Simulation summary

[r²SCAN] amorphous In-Zn mixed oxide with a molar In-to-Zn ratio of 2:1, O atom (bonded to 3 In and 1 Zn; 3.51 Å from the defect) at interstitial H (charge -1; as a hydroxyl; nearest metals In at 2.4 Å, In at 2.5 Å, Zn at 2.6 Å, In at 2.7 Å and In at 2.8 Å) (remark: not checked against measurements; a learned potential made the glass; it may ionize in a larger cell; metals trap two of the electrons, and in HSE06 such forms are almost never as stable as charge +1; includes a lasting rearrangement of the glass; without the cell's charged background, about 0.2 eV higher per unit of positive charge; with the core hole its sign may differ): ΔEB(O 1s, initial state) with respect to the pristine-film O average = 0.10 eV, initial-state O 1s core-level binding energy shift relative to the same atom in the defect-free structure = -0.20 eV
[r²SCAN] amorphous Ga-Zn mixed oxide with a molar Ga-to-Zn ratio of 1:1, O atom (bonded to 2 Ga and 1 Zn; 2.74 Å from the defect) at interstitial H (charge -1; as H on metal; nearest metals Zn at 1.6 Å, Zn at 1.7 Å, Ga at 2.8 Å, Ga at 3.3 Å and Zn at 3.4 Å) (remark: not checked against measurements; a learned potential made the glass; usually not the lowest form at this charge; includes a lasting rearrangement of the glass; without the cell's charged background, about 0.2 eV higher per unit of positive charge; with the core hole its sign may differ): ΔEB(O 1s, initial state) with respect to the pristine-film O average = -0.72 eV, initial-state O 1s core-level binding energy shift relative to the same atom in the defect-free structure = -0.55 eV
[r²SCAN] amorphous InGaZnO_x (In/Ga/Zn molar ratio 3/2/1), O atom (bonded to 3 In and 1 Zn; 3.65 Å from the defect) at interstitial H (charge +1; as a hydroxyl; nearest metals In at 2.6 Å, In at 2.6 Å, Ga at 2.6 Å, Ga at 2.7 Å and In at 3.0 Å) (remark: not checked against measurements; a learned potential made the glass; without the cell's charged background, about 0.2 eV higher per unit of positive charge; with the core hole its sign may differ): ΔEB(O 1s, initial state) with respect to the pristine-film O average = 0.40 eV, initial-state O 1s core-level binding energy shift relative to the same atom in the defect-free structure = 0.06 eV
[r²SCAN] amorphous InGaZnO_x (In/Ga/Zn molar ratio 3/1/2), O atom (of a hydroxyl; neighbours Zn at 1.88 Å (which has 4 O), Zn at 1.97 Å (5 O); H at 0.972 Å; 0.97 Å from the defect) at interstitial H (charge +1; as a hydroxyl; nearest metals Zn at 2.3 Å, Zn at 2.5 Å, Zn at 2.8 Å, Ga at 3.1 Å and Zn at 3.1 Å) (remark: not checked against measurements; a learned potential made the glass; without the cell's charged background, about 0.2 eV higher per unit of positive charge; with the core hole its sign may differ): ΔEB(O 1s, initial state) with respect to the pristine-film O average = 0.41 eV, initial-state O 1s core-level binding energy shift relative to the same atom in the defect-free structure = 0.67 eV